DFT results

Ge on Y's site next to Ge on Y's site in cubic Y2O3 in Ia-3 (charge +1, spin 1/2, on the Y site with 6 O at a mean 2.28 Å and the Y site with 6 O at a mean 2.28 Å, about C1 symmetry, nucleus: Ge with 4 O at 1.77 to 1.81 Å, part of the defect, 3.89 Å from the atom with the most spin) was studied in PBEsol on HSE06 geometries (remark: this charge is never the stable one; the isotropic part lacks core polarization), where its isotropic ⁷³Ge hyperfine constant equals -1.79 MHz and its anisotropic ⁷³Ge hyperfine coupling constant b (A∥ = a + 2b) equals -0.08 MHz.
A Ga atom (bonded to 4 O; 3.36 Å from the defect) at interstitial H (charge +1; as a hydroxyl; nearest metals Zn at 2.5 Å, In at 2.7 Å, In at 2.8 Å, In at 2.8 Å and In at 3.4 Å) in a-In–Ga–Zn–O with cation ratio In:Ga:Zn = 10:1:1 was studied in DFT (r2SCAN) (remark: such values missed their lab check; a learned potential made the glass), where its ⁷¹Ga QCC (C_Q) equals 19.0 MHz and its EFG asymmetry parameter η equals 0.33.
Within r2SCAN+rVV10, a neutral S atom on N's site in clean GaN(0001)-2×2 with Ga adatoms (1.05 nm² cell) (remark: the polar slab has an unscreened field) is found to have a net atomic charge of S from Bader analysis, second layer of -1.01 e, a sulfur Bader charge, fourth atomic layer of -1.08 e and a sixth-layer S Bader charge of -1.06 e.
Within r2SCAN+rVV10, the etch step (*O)Si(OH)3 + H2O(g) + H2O(g) → *OH + H2O(g) + Si(OH)4(g) (H2O breaking the last Si-O back bond, with a second H2O as the proton's relay; once the site has reacted with 2 H2O) on amorphous SiO2 with 4.1 OH per nm² (at the Si that starts bonded to O at 1.62, O at 1.63, O at 1.63 and O at 1.63 Å, whose 1.63 Å bond breaks, 1.45 nm² cell) (remark: one patch of a glass that a learned potential made; one site of one small amorphous model; the saddle may be that of another motion; the surface is metastable, as it has a lower form; so low a frequency is only rough) is found to have a ν_imag(TS) (lower bound) of 67 cm⁻¹.
Atomic Br_ads on the (100) face of Cu in Fm3̄m, No. 225 ((9 1̄ 1) vicinal without reconstruction, 11.4 Å wide terraces separated by steps running along [011], step-bound Br with 2-fold coordination to edge Cu, Br–Br spacing 7.6 Å along the step) was studied in DFT (PBEsol), where its vertical position with respect to the bulk-terminated step edge (positive upward) equals 1.67 Å, its lateral position relative to the bulk-terminated step edge (lower-terrace side positive) equals 0.96 Å and its shortest Br-Cu interatomic distance equals 2.35 Å.
the gas-phase ion-pair formation e⁻ + LaEt3 → LaEt2⁺ + C2H5⁻ + e⁻ was studied in PBE0-D3(BJ)//ωB97X-D3(BJ) (remark: not checked against measurements), where its 0 K thermochemical threshold energy equals 7.62 eV.
the Ru_2 cluster on fluorinated α-Al₂O₃(0001) (15.3 bridging F/nm²) (adsorbed without reacting with the surface) was studied in DFT (PBEsol) (remark: the same calculation in r2SCAN+rVV10 missed its lab check), where its energy of the heaped or upright form relative to the flat-lying form equals -0.03 eV.
N_O+H near the a-SiO₂/a-InGaZnO₄ interface (model 2) (within non-crystalline InGaZnO₄, 3.5 Å from interface no. 2) was studied in DFT (r2SCAN) (remark: one site in one model; a metastable level in HSE06; the glass itself may hold the carrier; the passivant doesn't stay bonded at the defect; the same calculation in HSE06 missed its lab check), where its ε(+1/0) − E_VBM, a-InGaZnO₄ equals 0.13 eV.
Within hybrid DFT (HSE06), interstitial C near the interface of SiO2 on 4H-SiC(11-20) (0.7 Å into the 4H-SiC from interface 2, bonded to 1 C + 3 Si at charge +2, bonded to 1 C + 3 Si at charge -2) (remark: one site in one model; not converged with the cell's size; its depth differs with its charge; this method missed its lab check) is found to have an ε(+2/+1) − E_VBM, 4H-SiC of 0.27 eV, a depth of the +2/+1 charge transition level below the conduction band edge of 4H-SiC of 2.87 eV, an ε(+2/+1) − E_VBM, a-SiO₂ of 2.38 eV and a thermodynamic transition level (+2/+1), energy below the conduction band minimum of amorphous SiO₂ of 5.10 eV.
Within PBEsol ΔSCF on HSE06 geometries, an In atom (bonded to 5 O at 2.08 to 2.24 Å; 2.5 Å from the defect's centre; 7.0 Å into the amorphous In3GaZn2O8 from the other interface) at an O vacancy with added 2 H (charge +4; 6.8 Å into the amorphous In3GaZn2O8 from the interface) in a stack of amorphous Al2O3 on amorphous In3GaZn2O8 (remark: atoms' shifts narrowly missed their lab check; one small model of the interface; includes a wider rearrangement of the stack; an unsure alignment; the passivant doesn't stay bonded at the defect; the defect has rebonded away from its first site) is found to have an In 3d chemical shift relative to the same atom in the absence of the defect of 1.16 eV, an In 3d initial-state shift referenced to the same atom without the defect of 1.19 eV and a contribution of final-state screening to the indium 3d XPS shift compared with the same atom without the defect of -0.03 eV.
Within DFT (r2SCAN), an O atom (bonded to 3 Ga; 3.18 Å from the defect) at an O vacancy with one H 2.7 Å away (charge -1; as H on metal; the missing O was bonded to 1 In and 2 Ga; the metals nearest to the vacant site are Ga at 0.8 Å, In at 2.3 Å, Ga at 2.8 Å, Ga at 3.2 Å and Ga at 3.5 Å) in amorphous In-Ga-O with In:Ga = 1:2 (remark: such values missed their lab check; a learned potential made the glass; metals trap two of the electrons, and in HSE06 such forms are almost never as stable as charge +1) is found to have a C_Q(¹⁷O) of 5.61 MHz and an EFG asymmetry parameter η of 0.17.
An O atom (bonded to 2 In and 2 Zn; to 1 In and 3 Zn without the defect; 2.80 Å from the defect) at interstitial H (charge -1; as H on metal; nearest metals Zn at 1.7 Å, Zn at 1.7 Å, Zn at 2.6 Å, Zn at 2.7 Å and Zn at 3.0 Å) in amorphous In-Ga-Zn oxide (In:Ga:Zn = 2:1:3) was studied in LAK on r2SCAN geometries (remark: such values missed their lab check; a learned potential made the glass; usually not the lowest form at this charge; includes a lasting rearrangement of the glass), where its C_Q(¹⁷O) equals 1.37 MHz.